Simulation summary

## calcium chromium niobium oxide Ca2CrNbO6 (Fm-3m, cubic)
r²SCAN+U results
ΔHf: -3.05 eV/atom

## FrMg4Bi2Sb (P4/mmm)
r²SCAN+rVV10 shifted to the HSE06 gap results
long-wavelength refractive index: 3.05
electronic contribution to the dielectric constant: 9.31
index of refraction n for 589 nm light: 3.69
Δn (long-wavelength limit): 0.000
Δn at 589 nm: 0.037
direct absorption onset at α = 1 μm⁻¹: 1.67 eV